Simulation summary

Task: estimate the rev-vdW-DF2//r²SCAN+rVV10 result for the reaction H* + H* → H2(g) (recombinative desorption) at two bonded surface atoms (Ga-H and N-H) on otherwise clean GaN(10-10), strained by +1.5% in its plane (1.35 nm² cell) (remark: not checked against measurements).
Answer: reaction energy with products at infinite separation 1.72 eV, E_rxn, adsorbed final state, no desorption 1.62 eV and desorption energy of the volatile product 0.10 eV